CoIrGa₆ in Pmn2₁, #31 by MACE-MPA-0 (machine-learned potential) -> shear modulus (Hill average) 50.55 GPa, Young's modulus (Hill average) 130.8 GPa, highest zone-centre vibration of the computed cell 276.0 cm⁻¹, energy of mixing from IrGa3 and CoGa3 in the P42/mnm structure -3.686 meV/atom, Poisson's ratio (Hill average) 0.294, longitudinal speed of sound in a polycrystal 4.577 km/s
wurtzite SiGe in P63mc by DFT (PBEsol) -> shear modulus (Hill average) 56.98 GPa, Young's modulus (Hill average) 138.5 GPa, elastic constant C11 166.7 GPa, elastic constant C12 45.16 GPa, elastic constant C13 29.03 GPa, elastic constant C33 190.7 GPa
La₂PtAu in Amm2, #38 by PET-OMat-S (machine-learned potential) -> shear modulus (Hill average) 18.27 GPa, Young's modulus (Hill average) 50.68 GPa, Poisson's ratio (Hill average) 0.387, longitudinal speed of sound in a polycrystal 3.091 km/s, transverse speed of sound in a polycrystal 1.326 km/s, elastic Debye temperature 149.1 K
ordered Si₀.₇₅Ge₀.₂₅ in P4̄m2, #115 by MACE-MPA-0 (machine-learned potential) -> shear modulus (Hill average) 45.67 GPa, Young's modulus (Hill average) 115.1 GPa, energy of mixing from Si and Ge in the Fd-3m structure 13.42 meV/atom, Poisson's ratio (Hill average) 0.260, longitudinal speed of sound in a polycrystal 6.750 km/s, transverse speed of sound in a polycrystal 3.844 km/s
Cd₄MgZn₃Te₈ in I4̄m2, #119 by PET-OMAD-S+D3(BJ) (machine-learned potential) -> shear modulus (Hill average) 16.18 GPa, Young's modulus (Hill average) 43.52 GPa, highest zone-centre vibration of the computed cell 279.9 cm⁻¹, energy of mixing from CdZnTe2 and CdMgTe2 in the P-4m2 structure 3.628 meV/atom, Poisson's ratio (Hill average) 0.345, longitudinal speed of sound in a polycrystal 3.445 km/s
Au₆AsPS₆ in R3, #146 by PET-MAD-S 1.6 (machine-learned potential) -> shear modulus (Hill average) 9.01 GPa, Young's modulus (Hill average) 24.53 GPa, highest zone-centre vibration of the computed cell 416.2 cm⁻¹, energy of mixing from Au3PS3 and Au3AsS3 in the R3c structure 0.900 meV/atom, Poisson's ratio (Hill average) 0.362, longitudinal speed of sound in a polycrystal 2.287 km/s
lithium metathioborate in I4̄2d, #122 by PET-OMAD-S (machine-learned potential) -> shear modulus (Hill average) 40.84 GPa, Young's modulus (Hill average) 102.5 GPa, elastic constant C11 138.7 GPa, elastic constant C12 32.56 GPa, elastic constant C13 53.09 GPa, elastic constant C33 83.04 GPa
Ba₂HfTaO₆ in P4/mmm, #123 by MACE-MPA-0 (machine-learned potential) -> shear modulus (Hill average) 79.93 GPa, Young's modulus (Hill average) 204.8 GPa, elastic constant C11 292.0 GPa, elastic constant C12 88.76 GPa, elastic constant C13 90.58 GPa, elastic constant C33 278.3 GPa
ordered Sc₀.₂₅In₀.₇₅N in Pm3̄m, #221 by PET-MAD-S 1.6 (machine-learned potential) -> shear modulus (Hill average) 112.7 GPa, Young's modulus (Hill average) 280.6 GPa, energy of mixing from InN and ScN in the Fm-3m structure 55.61 meV/atom, Poisson's ratio (Hill average) 0.245, longitudinal speed of sound in a polycrystal 6.653 km/s, transverse speed of sound in a polycrystal 3.868 km/s
BiSb₃Se₂Te₄ in Cm, #8 by MACE-MPA-0+D3(BJ) (machine-learned potential) -> shear modulus (Hill average) 17.82 GPa, Young's modulus (Hill average) 45.47 GPa, Poisson's ratio (Hill average) 0.276
CaMgCr₄O₈ in F4̄3m, #216 by MACE-MPA-0 (machine-learned potential) (remark: not the ground state) -> shear modulus (Hill average) 52.23 GPa, Young's modulus (Hill average) 140.1 GPa, highest zone-centre vibration of the computed cell 591.9 cm⁻¹, energy of mixing from MgCr2O4 and CaCr2O4 in the Fd-3m structure 16.67 meV/atom, Poisson's ratio (Hill average) 0.341, longitudinal speed of sound in a polycrystal 7.262 km/s
YAlIn₂ in P4/mmm, #123 by PET-MAD-S 1.6 (machine-learned potential) -> shear modulus (Hill average) 38.17 GPa, Young's modulus (Hill average) 94.82 GPa, energy of mixing from YAl3 and YIn3 in the Pm-3m structure 31.62 meV/atom, Poisson's ratio (Hill average) 0.242, longitudinal speed of sound in a polycrystal 4.207 km/s, transverse speed of sound in a polycrystal 2.454 km/s
Y4P2Se2S in P-42m by DFT (PBE) -> shear modulus (Hill average) 7.49 GPa, Young's modulus (Hill average) 21.24 GPa, highest zone-centre vibration of the computed cell 345.0 cm⁻¹, energy of mixing from Y4P2Se3 and Y4P2S3 in the P-43m structure -2.228 meV/atom, Poisson's ratio (Hill average) 0.418, longitudinal speed of sound in a polycrystal 3.840 km/s
Cu₃Al₂InO₆ in C2/m, #12 by MACE-MPA-0 (machine-learned potential) -> shear modulus (Hill average) 57.32 GPa, Young's modulus (Hill average) 151.6 GPa, highest zone-centre vibration of the computed cell 677.8 cm⁻¹, energy of mixing from CuInO2 and CuAlO2 in the R-3m structure 37.85 meV/atom
ordered AlP₀.₂₅As₀.₇₅ in Pmm2, #25 by GFN1-xTB (tight binding) -> shear modulus (Hill average) 30.51 GPa, Young's modulus (Hill average) 79.73 GPa, highest zone-centre vibration of the computed cell 404.4 cm⁻¹, Poisson's ratio (Hill average) 0.307, Vickers hardness (empirical estimate) 4.607 GPa, longitudinal speed of sound in a polycrystal 5.587 km/s
ordered HgTe₀.₅S₀.₅ in P4̄m2, #115 by DFT-LDA (remark: doubtful) -> shear modulus (Hill average) 11.10 GPa, Young's modulus (Hill average) 31.18 GPa, Poisson's ratio (Hill average) 0.405, longitudinal speed of sound in a polycrystal 2.943 km/s, transverse speed of sound in a polycrystal 1.178 km/s, elastic Debye temperature 129.2 K